Simulation summary

DFT-r2SCAN run on a-InZnO (In:Zn = 1:3), Zn atom (bonded to 4 O; 3.88 Å from the defect) at an O vacancy with one H 3.7 Å away (charge -1; as H on metal; the missing O was bonded to 4 Zn; the metals nearest to the vacant site are Zn at 1.3 Å, Zn at 1.7 Å, Zn at 1.7 Å, Zn at 2.8 Å and In at 3.3 Å) (remark: not checked against measurements; a learned potential made the glass; it may ionize in a larger cell; metals trap two of the electrons, and in HSE06 such forms are almost never as stable as charge +1; includes a lasting rearrangement of the glass; without the cell's charged background, about 0.2 eV higher per unit of positive charge; with the core hole its sign may differ) finished: ΔEB(Zn 1s, initial state) with respect to the pristine-film Zn average = 0.21 eV, initial-state Zn 1s core-level shift (CLS) from the same atom's binding energy in the pristine structure = -0.12 eV
DFT-r2SCAN run on a-InZnO (In:Zn = 1:5), Zn atom (bonded to 4 O and 1 H; to 4 O without the defect; 2.12 Å from the defect) at an O vacancy with one H 2.7 Å away (charge -1; as H on metal; the missing O was bonded to 4 Zn; the metals nearest to the vacant site are Zn at 1.6 Å, Zn at 1.7 Å, Zn at 1.7 Å, Zn at 2.8 Å and Zn at 3.1 Å) (remark: not checked against measurements; a learned potential made the glass; metals trap two of the electrons, and in HSE06 such forms are almost never as stable as charge +1; without the cell's charged background, about 0.2 eV higher per unit of positive charge; with the core hole its sign may differ) finished: ΔEB(Zn 1s, initial state) with respect to the pristine-film Zn average = 0.33 eV, initial-state Zn 1s core-level shift (CLS) from the same atom's binding energy in the pristine structure = 0.14 eV
DFT-r2SCAN run on a-InZnO (In:Zn = 1:2), Zn atom (bonded to 5 O; 3.95 Å from the defect) at an O vacancy (charge 0; the missing O was bonded to 3 Zn; nearest metals Zn at 1.5 Å, Zn at 1.7 Å, Zn at 1.7 Å, Zn at 2.9 Å and Zn at 3.2 Å) (remark: not checked against measurements; a learned potential made the glass; with the core hole its sign may differ) finished: ΔEB(Zn 1s, initial state) with respect to the pristine-film Zn average = -0.10 eV, initial-state Zn 1s core-level shift (CLS) from the same atom's binding energy in the pristine structure = -0.05 eV
DFT-r2SCAN run on amorphous Ga-Zn oxide (Ga:Zn = 1:2), Zn atom (bonded to 5 O; to 4 O without the defect; 3.40 Å from the defect) at interstitial H (charge -1; as a hydroxyl; nearest metals Ga at 2.4 Å, Ga at 2.5 Å, Zn at 2.8 Å, Ga at 2.8 Å and Zn at 3.3 Å) (remark: not checked against measurements; a learned potential made the glass; it may ionize in a larger cell; metals trap two of the electrons, and in HSE06 such forms are almost never as stable as charge +1; includes a lasting rearrangement of the glass; without the cell's charged background, about 0.2 eV higher per unit of positive charge; with the core hole its sign may differ) finished: ΔEB(Zn 1s, initial state) with respect to the pristine-film Zn average = -0.20 eV, initial-state Zn 1s core-level shift (CLS) from the same atom's binding energy in the pristine structure = 0.58 eV
DFT-r2SCAN run on amorphous Ga-Zn oxide (Ga:Zn = 1:5), Zn atom (bonded to 4 O; 2.88 Å from the defect) at interstitial H (charge -1; as a hydroxyl; nearest metals Zn at 2.5 Å, Zn at 2.5 Å, Zn at 2.6 Å, Zn at 2.6 Å and Zn at 2.9 Å) (remark: not checked against measurements; a learned potential made the glass; it may ionize in a larger cell; metals trap two of the electrons, and in HSE06 such forms are almost never as stable as charge +1; includes a lasting rearrangement of the glass; without the cell's charged background, about 0.2 eV higher per unit of positive charge; with the core hole its sign may differ) finished: ΔEB(Zn 1s, initial state) with respect to the pristine-film Zn average = -0.19 eV, initial-state Zn 1s core-level shift (CLS) from the same atom's binding energy in the pristine structure = 0.15 eV
DFT-r2SCAN run on amorphous oxide with a metal composition of In:Ga:Zn = 5:1:6, Zn atom (bonded to 4 O; 2.45 Å from the defect) at interstitial H (charge +1; as a hydroxyl; nearest metals Zn at 2.4 Å, Zn at 2.4 Å, In at 2.6 Å, Ga at 2.7 Å and In at 2.9 Å) (remark: not checked against measurements; a learned potential made the glass; without the cell's charged background, about 0.2 eV higher per unit of positive charge; with the core hole its sign may differ) finished: ΔEB(Zn 1s, initial state) with respect to the pristine-film Zn average = 0.31 eV, initial-state Zn 1s core-level shift (CLS) from the same atom's binding energy in the pristine structure = 0.36 eV